DFT results

Ru(0001), with a quarter layer of O in hcp hollows (2×2), surface Ru atom (bonded to 9 Ru, and to N of the adsorbate; 1.2 Å below the adsorbate-free surface's top heavy atom) beside the adsorbed product of the step N2H4 → NHNH2* + H* (N2H4 dissociates at a bond to H), coverage 0.99 per nm² by PBEsol ΔSCF on r2SCAN+rVV10 geometries (remark: the product may have lower forms) => Fermi-referenced Ru 3d5/2 XPS binding energy calibrated to a single measured peak 279.71 eV, Ru 3d5/2 relative binding energy (substrate line set to zero) -0.28 eV
clean RuAl(110), surface Ru atom (bonded to 6 Al and 4 Ru, and to O of the adsorbate; level with the adsorbate-free surface's top heavy atom) beside intact adsorbed MoOCl4, surface coverage 1.00 nm⁻² by PBEsol ΔSCF on r2SCAN+rVV10 geometries (remark: its lab check passed, but had no case like this; its calibration, in a metal, may not carry over; at best metastable, as a reacted form is lower) => Fermi-referenced Ru 3d5/2 XPS binding energy calibrated to a single measured peak 278.56 eV